First-principles data

Formula & Symmetry & Method & Magnetic moment [Bohr magnetons per atom] \\
\hline
MgCu2Ge & Cmcm & r²SCAN & 0.0 \\